When a shorted capacitor of tetragonal (P4mm) BaTiO3 (001) on SrO-ended SrRuO3(001) and under SrO-ended SrVO3(001) (17 cation planes thick, ending in TiO2, cubic perovskite SrRuO3 and cubic perovskite SrVO3 strained to fit the film, abrupt single-domain model, polarized away from the top interface, reached by spontaneous reversal from the opposite polarity, planes counted from the interface that the polarization points away from) is calculated with r2SCAN+rVV10 (remark: not checked against measurements), the out-of-plane polar cation–anion displacement δ_z in cation plane 1 is 0.14 Å, the out-of-plane polar cation–anion displacement δ_z in cation plane 2 is 0.11 Å, the out-of-plane polar cation–anion displacement δ_z in cation plane 3 is 0.12 Å, the out-of-plane polar cation–anion displacement δ_z in cation plane 4 is 0.11 Å, the out-of-plane polar cation–anion displacement δ_z in cation plane 5 is 0.12 Å and the out-of-plane polar cation–anion displacement δ_z in cation plane 6 is 0.11 Å.
When a short-circuited TiN(111)/Al0.67Sc0.33N(0001)/TiN(111) capacitor with a wurtzite film and Ti-terminated electrodes (8 cation planes thick, ordered alloy with zigzag chains of the rarer cation, rock-salt TiN strained to fit the film, abrupt single-domain model, with W in place of the metal of the electrode's first plane at its top interface, polarized away from the top interface, planes counted from the interface that the polarization points away from) is calculated with r2SCAN+rVV10 (remark: not checked against measurements; the electrode is strained by up to 5.6%; an electrode reconstructed), the out-of-plane polar cation–anion displacement δ_z in cation plane 1 is 0.59 Å, the out-of-plane polar cation–anion displacement δ_z in cation plane 2 is 0.52 Å, the out-of-plane polar cation–anion displacement δ_z in cation plane 3 is 0.53 Å, the out-of-plane polar cation–anion displacement δ_z in cation plane 4 is 0.54 Å, the out-of-plane polar cation–anion displacement δ_z in cation plane 5 is 0.54 Å and the out-of-plane polar cation–anion displacement δ_z in cation plane 6 is 0.54 Å.
When (0001)-oriented wurtzite Al0.67Sc0.33N between shorted (111)-oriented platinum electrodes (8 cation planes thick, ordered alloy with zigzag chains of the rarer cation, fcc Pt strained to fit the film, abrupt single-domain model, with Mo in place of the metal of the electrode's first plane at its top interface, polarized toward the top interface, planes counted from the interface that the polarization points away from) is calculated with r2SCAN+rVV10 (remark: not checked against measurements; an electrode reconstructed), the out-of-plane polar cation–anion displacement δ_z in cation plane 1 is 0.43 Å, the out-of-plane polar cation–anion displacement δ_z in cation plane 2 is 0.50 Å, the out-of-plane polar cation–anion displacement δ_z in cation plane 3 is 0.50 Å, the out-of-plane polar cation–anion displacement δ_z in cation plane 4 is 0.49 Å, the out-of-plane polar cation–anion displacement δ_z in cation plane 5 is 0.49 Å and the out-of-plane polar cation–anion displacement δ_z in cation plane 6 is 0.49 Å.
When (0001)-oriented wurtzite Al0.67Sc0.33N between shorted (111)-oriented aluminum electrodes (8 cation planes thick, ordered alloy with zigzag chains of the rarer cation, fcc Al strained to fit the film, abrupt single-domain model, polarized from bottom to top, with one N vacancy in the outermost layer at the bottom interface, one per 55 Å², neutral cell, planes counted from the interface that the polarization points away from) is calculated with r2SCAN+rVV10 (remark: not checked against measurements; an electrode reconstructed), the out-of-plane polar cation–anion displacement δ_z in cation plane 1 is 0.45 Å, the out-of-plane polar cation–anion displacement δ_z in cation plane 2 is 0.51 Å, the out-of-plane polar cation–anion displacement δ_z in cation plane 3 is 0.52 Å, the out-of-plane polar cation–anion displacement δ_z in cation plane 4 is 0.51 Å, the out-of-plane polar cation–anion displacement δ_z in cation plane 5 is 0.51 Å and the out-of-plane polar cation–anion displacement δ_z in cation plane 6 is 0.51 Å.
When a shorted capacitor of wurtzite Al0.67Sc0.33N (0001) on Pt(111) and under Pd(111) (8 cation planes thick, ordered alloy with zigzag chains of the rarer cation, fcc Pt and fcc Pd strained to fit the film, abrupt single-domain model, polarized away from the top interface, planes counted from the interface that the polarization points away from) is calculated with r2SCAN+rVV10 (remark: not checked against measurements), the out-of-plane polar cation–anion displacement δ_z in cation plane 1 is 0.44 Å, the out-of-plane polar cation–anion displacement δ_z in cation plane 2 is 0.51 Å, the out-of-plane polar cation–anion displacement δ_z in cation plane 3 is 0.51 Å, the out-of-plane polar cation–anion displacement δ_z in cation plane 4 is 0.51 Å, the out-of-plane polar cation–anion displacement δ_z in cation plane 5 is 0.50 Å and the out-of-plane polar cation–anion displacement δ_z in cation plane 6 is 0.50 Å.
When a short-circuited CoSi2(111)/Ga0.67Sc0.33N(0001)/CoSi2(111) capacitor with a wurtzite film and Si-terminated electrodes (8 cation planes thick, ordered alloy with zigzag chains of the rarer cation, fluorite-type CoSi2 strained to fit the film, abrupt single-domain model, planes counted from the interface that the polarization points away from) is calculated with r2SCAN+rVV10 (remark: not checked against measurements), the out-of-plane polar cation–anion displacement δ_z in cation plane 1 is 0.59 Å, the out-of-plane polar cation–anion displacement δ_z in cation plane 2 is 0.60 Å, the out-of-plane polar cation–anion displacement δ_z in cation plane 3 is 0.60 Å, the out-of-plane polar cation–anion displacement δ_z in cation plane 4 is 0.60 Å, the out-of-plane polar cation–anion displacement δ_z in cation plane 5 is 0.60 Å and the out-of-plane polar cation–anion displacement δ_z in cation plane 6 is 0.60 Å.
We ran r2SCAN+rVV10 on a short-circuited Pd(001)/PbZr0.5Ti0.5O3(001)/Pd(001) capacitor with a tetragonal P4mm film (17 cation planes thick, ending in (Zr,Ti)O2, ordered alloy, fcc Pd strained to fit the film, abrupt single-domain model, planes counted from the interface that the polarization points away from) (remark: not checked against measurements) and found that its out-of-plane polar cation–anion displacement δ_z in cation plane 1 is 0.30 Å, its out-of-plane polar cation–anion displacement δ_z in cation plane 2 is 0.38 Å, its out-of-plane polar cation–anion displacement δ_z in cation plane 3 is 0.32 Å, its out-of-plane polar cation–anion displacement δ_z in cation plane 4 is 0.43 Å, its out-of-plane polar cation–anion displacement δ_z in cation plane 5 is 0.32 Å and its out-of-plane polar cation–anion displacement δ_z in cation plane 6 is 0.43 Å.